[harmonic transition-state theory on RPBE//rev-vdW-DF2] SiCl3CH3* → CH3* + SiCl3* on the Si-terminated TiSi(210) surface (b < c < a) (remark: a lower path, on which other bonds change too, may exist; the reactant is unbound in this method, so this means little): log10 of the forward rate constant in s⁻¹ at 200 °C = -12.6, log10 of the forward rate constant in s⁻¹ at 300 °C = -8.3, log10 of the forward rate constant in s⁻¹ at 400 °C = -5.2
[r2SCAN+rVV10] Hf0.5Zr0.5O2 (polar orthorhombic Pca2₁) doped with Al on 6.25% of the cation sublattice and charge-balanced by vacancies on 1.56% of O sites, (001) film with ε_xx = ε_yy = -1% in the film plane, one Hf15Zr15Al2O63 SQS supercell, homogeneous reversal, former spacer layers carrying the polarization afterwards and former polar layers acting as spacers (remark: not checked against measurements): polarization reversal barrier = 39.9 meV per formula unit, total energy change on polarization reversal with the dopant configuration frozen = 26.9 meV per formula unit, c-axis spontaneous polarization, half the polarization change on switching = 45.1 μC/cm2
[r2SCAN+rVV10 with PBEsol's Born charges and ε∞] oxygen-deficient Al-doped rutile TiO2 (2 Ti-site Al and 1 O vacancy in 16 f.u.), lowest arrangement found, (101) film clamped to the lattice of IrO2, space group Cm, the ideal rutile cell's axes, single domain at 0 K and fixed strain (remark: this method missed its lab check; the rutile cell can't hold a distortion that may lower it; functionals give different space groups; for one orientation of the dopants; the cell is polar, so this may be a frozen ferroelectric's response; r2SCAN+rVV10 missed a lab check of how strain shifts anatase's soft mode; undoped rutile TiO2 comes out much too soft): through-thickness polarization induced by a 1 MV/cm field (polarity with the stronger response) = 16.25 μC/cm2, ESD (1 MV/cm, field normal to film, softer sense) = 6.14 J/cm³
[rev-vdW-DF2] (2×1) reconstruction of clean Ge(001), band of the bend of GeH bonded to three Ge (2 modes per cell) at the reacting site after the step Si2H6(g) → Si2H5* + H* (at neighbouring atoms of two dimers in one row (bare Ge and bare Ge)), cell covering 2.6 square nanometres (remark: the product may have lower forms): intensity-weighted band centre (harmonic) = 520 cm⁻¹
[DFT (r2SCAN)] (31-42) TB in hcp-Ti (remark: this method missed its lab check; may depend on the cell's size): γ_GB = 0.703 J/m2, interfacial excess volume per unit area = 0.12 angstrom
[ωB97X-D3(BJ)] gaseous SiH2ClSiClF2: μ = 1.61 D
[rev-vdW-DF2] Zn–Cl bond scission of ZnCl* to Zn* + Cl* over Ni(111) (remark: this method missed its lab check): intrinsic activation energy of the surface step, from the adsorbed reactant = 0.18 eV
[DFT (r2SCAN)] tetragonal (P42/nmc) Hf0.5Zr0.5O2 with In on 12.5% of the cation sites and compensating vacancies on 3.12% of the O sites, stress-free, one quasi-random Hf14Zr14In4O62 cell (remark: not checked against measurements; the tetragonal cell is distorted, and is tetragonal only on average; the cell is held, and may deform if free): one third of the trace of the optical dielectric tensor = 4.80
[r2SCAN ΔSCF on r2SCAN+rVV10 geometries] β-Si3N4(0001) with 6.0 NH2 and 6.0 NH per nm², C atom (in C7H13N2Zr; bonded to 3 H and N; one of 2 alike) of the adsorbed product of the step N-Zr(C5H5)(NMe2)2* + NH3 → N-Zr(C5H5)(NH2)(NMe2)* + HNMe2 (earlier: ZrCp(NMe2)3 binds at N-H and loses NMe2 as HNMe2), coverage 0.67 per nm² (remark: its lab check passed, but had no case like this; the product may have lower forms): C 1s core ionization energy (relative to the vacuum level of the surface with no adsorbate, calibrated using one experimental peak) = 289.72 eV
[r2SCAN+rVV10] (Y, Ta)-codoped t-HfO2 (P42/nmc) with dopants on 6.25% and 6.25% of cation sites, respectively, epitaxially strained to the (001) plane of the polar phase at -2% biaxial strain, in its own lowest-energy orientation, single Hf28Y2Ta2O64 SQS (remark: the tetragonal cell is distorted, and is tetragonal only on average): volume per cation site = 33.24 Å3, average in-plane stress (positive = tensile, negative = compressive) = -5.4 GPa
[r2SCAN+rVV10] NaCl-type AlN with Ga substituting 50% of the cations, cell and ions relaxed to zero stress, single Al24Ga24N48 SQS cell (remark: this method missed its lab check): energy relative to the wurtzite phase = 642.7 meV per formula unit
[HSE06-D3//r2SCAN+rVV10] tBuNH2 adsorbed on α-cristobalite SiO2(101) with 2.4 OSiMe3 and 2.4 OH per nm², coverage 0.61 per nm², intact (remark: not checked against measurements; distant slab atoms move, so it may depend on the cell's size; one of several forms of this termination): adsorbate binding energy E_b (more negative = stronger binding) = -0.70 eV